DFT results

Q: What does a thermal average over PBEsol's bands (fitted to HSE06's, with spin-orbit coupling) give for Ca2GeSe2S2 (Ama2)?
A: The conduction-band conductivity mass m*σ based on HSE06 band energies is 0.504 m_0 and the hole transport effective mass m*σ from HSE06 bands is 1.174 m_0.

Task: estimate the a thermal average over PBEsol's bands (fitted to HSE06's, with spin-orbit coupling) result for CuAu-ordered GaAlAs2 (P-4m2) (carriers: both).
Answer: conduction-band conductivity mass m*σ based on HSE06 band energies 0.174 m_0 and hole transport effective mass m*σ from HSE06 bands 0.513 m_0

Task: estimate the a thermal average over PBEsol's bands (fitted to HSE06's) result for AlGeO3 (C2/m) (carriers: electrons).
Answer: conduction-band conductivity mass m*σ based on HSE06 band energies 0.807 m_0

Q: What does a thermal average over PBEsol's bands (fitted to HSE06's, with spin-orbit coupling) give for MgZn3Te4 (I-42m)?
A: The conduction-band conductivity mass m*σ based on HSE06 band energies is 0.145 m_0.